## tetragonal KHBr2 (space group No. 140)
HISS results
calculated electronic band gap: 6.14 eV